Sc11Mg9Ni4 [No. 65] by r2SCAN -> electronic DOS at the Fermi energy 0.94 per eV per atom
anti-Ruddlesden-Popper Ba4Bi2O by r2SCAN+rVV10 -> B/G 1.68, longitudinal speed of sound 3.25 km/s, speed of sound (transverse waves) 1.87 km/s, average sound velocity 2.08 km/s, Debye temperature 186 K, glass limit of κ_lat 0.35 W m-1 K-1
Sm3OsO7 [No. 63] by r2SCAN (remark: 4f levels left out; 4f moments left out) -> linear pressure coefficient of E_g -15.2 meV/GPa, computed slope of E_g versus the natural logarithm of volume 2.17 eV, computed change in the smallest direct energy gap per unit volumetric strain 1.96 eV, volume scaling exponent of the magnetic moment -0.05, bulk modulus 142 GPa
ScOF (scandium oxyfluoride) [No. 70] by r2SCAN -> E(VB) − E(VB−1) 0.00 eV